DFT results

We ran optB88-vdW//rev-vdW-DF2 on SiH3/CoSi2(110), Co/Si-terminated surface (A = 1.21 nm²) (remark: not checked against measurements) and found that its mean formation energy per adsorbate (6.6 per nm², against SiH4(g) and H2(g)) is -0.66 eV, its mean formation energy per adsorbate (7.4 per nm², against SiH4(g) and H2(g)) is -0.49 eV, its mean formation energy per adsorbate (8.2 per nm², against SiH4(g) and H2(g)) is -0.31 eV and its mean formation energy per adsorbate (9.9 per nm², against SiH4(g) and H2(g)) is 0.05 eV. We ran RPBE//rev-vdW-DF2 on the NH adlayer on the Si/Ti-terminated C54-TiSi2(131) surface (a < b < c) (A = 1.11 nm²) (remark: not checked against measurements) and found that its mean formation energy per adsorbate (0.9 per nm², against NH3(g) and H2(g)) is -0.79 eV, its mean formation energy per adsorbate (3.6 per nm², against NH3(g) and H2(g)) is -0.68 eV, its mean formation energy per adsorbate (5.4 per nm², against NH3(g) and H2(g)) is -0.59 eV, its mean formation energy per adsorbate (7.2 per nm², against NH3(g) and H2(g)) is -0.44 eV and its mean formation energy per adsorbate (9.0 per nm², against NH3(g) and H2(g)) is -0.26 eV. When N(CH3)2/θ-CuAl2(001), Al-terminated surface (A = 1.46 nm²) is calculated with RPBE//rev-vdW-DF2 (remark: not checked against measurements; the surface itself rearranges), the mean formation energy per adsorbate (4.8 per nm², against CH4(g), NH3(g) and H2(g)) is 2.26 eV and the mean formation energy per adsorbate (5.5 per nm², against CH4(g), NH3(g) and H2(g)) is 2.46 eV. We ran RPBE//rev-vdW-DF2 on Ru(10-15) with an adlayer of C atoms (A = 1.35 nm²) and found that its mean formation energy per adsorbate (0.7 per nm², against CH4(g) and H2(g)) is 1.41 eV and its mean formation energy per adsorbate (3.0 per nm², against CH4(g) and H2(g)) is 1.48 eV.